DFT results

formula  symmetry  case  method  remark  2D migration barrier in the (0 0 1) plane [eV]  3D migration energy Em (upper bound) [eV]
AlN  P63mc  Sn migration by the interstitial mechanism, wurtzite, charge +4  DFT-r2SCAN  r2SCAN's barrier changed by -0.40 eV from the smaller supercell to the larger, so it may not be converged in the cell's size; In r2SCAN a form with the displaced host atom further from the guest, or the host further rearranged, lies up to 0.5 eV below the lowest compact form  2.61  2.94